C2HfSi in R3m, -2% biaxial strain in the (0001) plane
functional: HSE06@PBE
calculated smallest direct gap: 2.029 eV

O8Ti3V in Cm, +2% biaxial strain in the (001) plane
functional: PBEsol
longest distance from V to its first shell of neighbours: 2.117 Å
strain normal to the (001) plane: -1.482 %

ordered Cd0.5Zn0.5Se in P3m1, on the lattice of CdZnS2
functional: GLLB-SC
hole mass (harmonic mean over directions): 0.354 m_e

strontiofluorite (strontium fluoride)
functional: PBE
calculated smallest direct gap: 6.883 eV

LiBaAs in P-6m2, -1.2% biaxial strain in the (0001) plane
functional: PBE
energy relative to the unstrained cell: 2.377 meV/atom
mean in-plane stress, positive in tension: -1.117 GPa

KNaBi2Hf4O12 in Pmm2, +0.5% biaxial strain in the (100) plane
functional: PBEsol
longest distance from O to its first shell of neighbours: 2.181 Å
strain normal to the (100) plane: -0.403 %

Hf in Im-3m
functional: PBEsol
density: 13.87 g/cm³
mean distance to the nearest neighbour: 3.028 Å
lattice constant a: 3.496 Å
mean distance from the Hf site to its 8 nearest neighbours: 3.028 Å
experiment: density 12.61 g/cm³ (bcc, 2273 K), a = 3.615 Å (β, A2 (bcc), high-temperature phase)

AsBiK2S6Sn in P3, +1% biaxial strain in the (0001) plane
functional: HSE06@PBE
calculated smallest direct gap: 2.166 eV